[hybrid DFT (HSE06)] Ag4TiGeS6 [P1]: calculated bandgap = 1.94 eV
[vdW-DF2] orthorhombic MoZr₂TiN₄ [Pmm2] (remark: doubtful: it includes the strain energy of another functional's geometry): formation enthalpy = -1.44 eV/atom
[DFT (r2SCAN)] orthorhombic Ga₃AlSbAs₃ [Amm2]: mean As–neighbor distance (4 nearest neighbors) = 2.485 angstrom
[PET-OMAD-S (machine-learned potential)] trigonal SnGeC₄ [P3m1]: V/N = 10.8 Å^3/atom
[DFT (PBEsol)] SnHf3CGe3 [P3m1] (remark: doubtful: it relaxed to a cell whose proportions differ from the given one's by over 8%): formation enthalpy = 0.53 eV/atom
[DFT (PBEsol)] tetragonal BaCuAlSi₂ [I4̄m2], +1.6% uniaxial strain along [001] (remark: without LO-TO splitting): highest-frequency Γ mode without LO–TO splitting = 353 cm^-1
[r²SCAN+rVV10] Ge5STe4 [R3m] (remark: doubtful: it relaxed to a cell whose proportions differ from the given one's by over 8%): formation enthalpy = 0.03 eV/atom
[DFT (r2SCAN)] rhombohedral BeZnS₂ [R3m]: V/N = 17.0 Å^3/atom
[DFT (r2SCAN)] Cd4Zn3S5Te2 [R3m], at 1.5 GPa (remark: without LO-TO splitting): highest-frequency Γ mode without LO–TO splitting = 334 cm^-1
[DFT (PBEsol)] monoclinic Lu₂NbBiO₈ [C2] (remark: without LO-TO splitting): highest-frequency Γ mode without LO–TO splitting = 758 cm^-1
[DFT (PBEsol)] tetragonal CdSiN₂ [I4̄2d], at 4 GPa (remark: without LO-TO splitting): highest-frequency Γ mode without LO–TO splitting = 917 cm^-1
[DFT (r2SCAN)] trigonal SrZn₂F₆ [P3̄1m], +1% uniaxial strain along [1-100] (remark: without LO-TO splitting): highest-frequency Γ mode without LO–TO splitting = 449 cm^-1